Computed values

Crystal & Method & Plasmonic FOM (−Re ε/Im ε) at 555 nm & Optical reflectivity at a wavelength of 555 nm [%] & Visible light transmission (VLT) at 10 nm film thickness [%] & Reflectance contrast between polarisations at 555 nm [points] \\
\hline
full-Heusler Li2CaSn & r2SCAN+rVV10 & 0.00 & 44 & 28 & 0 \\